Calculated properties

HSE06 hybrid DFT gives ordered In0.5Ga0.5As0.25Sb0.5P0.25 (Pm) an E_mix (ref. In2Ga2AsSb3 and In2Ga2AsP3, both Pm) of 34.83 meV/atom.